PET-OMAD-S (machine-learned potential) run on orthorhombic Ca2GaSb [Amm2] finished: shear modulus (Hill average) = 23.21 GPa, Young's modulus (Hill average) = 58.53 GPa, Poisson's ratio (Hill average) = 0.261, longitudinal speed of sound in a polycrystal = 4.139 km/s, transverse speed of sound in a polycrystal = 2.355 km/s, elastic Debye temperature = 260.0 K
PET-OMat-S (machine-learned potential) run on Ga3Al2PSb4 [Cm] finished: shear modulus (Hill average) = 30.50 GPa, Young's modulus (Hill average) = 76.02 GPa, highest zone-centre vibration of the computed cell = 391.2 cm⁻¹, Poisson's ratio (Hill average) = 0.246, Vickers hardness (empirical estimate) = 4.605 GPa, longitudinal speed of sound in a polycrystal = 4.427 km/s
SevenNet-0 (machine-learned potential) run on SrZrPd2Sb2 [R3m] finished: shear modulus (Hill average) = 19.16 GPa, Young's modulus (Hill average) = 51.74 GPa, elastic constant C11 = 99.55 GPa, elastic constant C12 = 57.39 GPa, elastic constant C13 = 41.97 GPa, elastic constant C33 = 61.49 GPa
PET-MAD-S 1.6 (machine-learned potential) run on trigonal MgCd2Ag3 [P-3m1] finished: shear modulus (Hill average) = 18.54 GPa, Young's modulus (Hill average) = 51.17 GPa, highest zone-centre vibration of the computed cell = 203.2 cm⁻¹, energy of mixing from MgAg and CdAg in the Pm-3m structure = -0.830 meV/atom, Poisson's ratio (Hill average) = 0.380, longitudinal speed of sound in a polycrystal = 3.339 km/s